First-principles data

r²SCAN+rVV10 gives a CuInP2S6-type monolayer of CuSbP2Se6 (uniform polarization reversal at fixed lattice, starting with the dipole pointing up, s is the path length over all atoms) (remark: not checked against measurements) a V(top vacuum) − V(bottom vacuum) at s = 0.28 Å of 0.28 V, a V(top vacuum) − V(bottom vacuum) at s = 0.63 Å of 0.24 V, a V(top vacuum) − V(bottom vacuum) at s = 1.06 Å of 0.16 V, a V(top vacuum) − V(bottom vacuum) at s = 1.36 Å of 0.10 V, a V(top vacuum) − V(bottom vacuum) at s = 1.83 Å of 0.06 V and a V(top vacuum) − V(bottom vacuum) at s = 2.21 Å of 0.00 V.